## ordered Hf$_{0.5}$Zr$_{0.5}$O$_{2}$ [Pc], N–Sr defect pair (N$_\text{O}$–Sr$_\text{Hf}$), polar orthorhombic phase, Hf and Zr in alternate (001) planes, charge +2, spin 1/2, on the O site with 2 Hf and 1 Zr at a mean 2.11 Å, about C1 symmetry, nucleus: Sr with 7 O at 2.26 to 2.79 Å and 1 N at 2.53 Å, part of the defect, 2.53 Å from the atom with the most spin
DD-PBE0 on HSE06 geometries results
remark: the isotropic part lacks core polarization
⁸⁷Sr Fermi contact constant a: 1.72 MHz
b(⁸⁷Sr) (hyperfine convention A∥ = a + 2b): -0.57 MHz

## monoclinic HfO$_{2}$ [P2$_{1}$/c], N–Sr defect pair (N$_\text{O}$–Sr$_\text{Hf}$), charge +2, spin 1/2, on the O site with 3 Hf at a mean 2.08 Å, about C1 symmetry, nucleus: Sr with 7 O at 2.27 to 3.03 Å and 1 N at 2.99 Å, part of the defect, 2.99 Å from the atom with the most spin
r2SCAN on HSE06 geometries results
remark: the isotropic part lacks core polarization
⁸⁷Sr Fermi contact constant a: 0.49 MHz
b(⁸⁷Sr) (hyperfine convention A∥ = a + 2b): -0.11 MHz

## A-type La$_{2}$O$_{3}$, Sr–vacancy defect pair (Sr$_\text{La}$–V$_\text{O}$), charge 0, spin 1/2, on the O site with 6 La at a mean 2.73 Å, about Cs symmetry, nucleus: Sr with 6 O at 2.38 to 2.87 Å, part of the defect, 5.65 Å from the atom with the most spin
r2SCAN on HSE06 geometries results
remark: the isotropic part lacks core polarization
⁸⁷Sr Fermi contact constant a: -28.1 MHz
b(⁸⁷Sr) (hyperfine convention A∥ = a + 2b): -3.29 MHz